Computed values

crystal  space group  functional  remark  result  observed
Nb2AlN  P63/mmc  PET-OMat-S (machine-learned potential)  -  shear modulus (Hill average) 79.36 GPa; Young's modulus (Hill average) 208.0 GPa; elastic constant C11 237.6 GPa; elastic constant C12 127.4 GPa; elastic constant C13 160.6 GPa; elastic constant C33 302.3 GPa  -
Rb2KTeH  P4/mmm  DFT (PBEsol)  without LO-TO splitting  top optical phonon 691 cm-1  -
Na2NiO2  P-3m1  r2SCAN meta-GGA  -  net moment 0.31 μB/atom  -
TiFePt2  Fmmm  HISS  -  net moment 0.86 μB/atom  -
AuCoO2  R-3m  optB88-vdW  -  volume 11.4 Å³/atom  -
Ag2Al  Cmcm  r2SCAN meta-GGA  -  density 8.172 g/cm³; mean distance to the nearest neighbour 2.781 Å; lattice constant a 8.704 Å; lattice constant b 4.925 Å; lattice constant c 4.603 Å; mean distance from the Al site to its 12 nearest neighbours 2.845 Å  Ag2Al (Mg type (hP2), P63/mmc): density = 8.12 g/cm³
Mg2HgN2  C2/m  DFT (PBEsol)  -  energy of formation -0.28 eV/atom  -
K2SnH6  Fm-3m  r2SCAN meta-GGA  -  lowest optical phonon at the zone centre (negative if imaginary) 110.6 cm⁻¹  -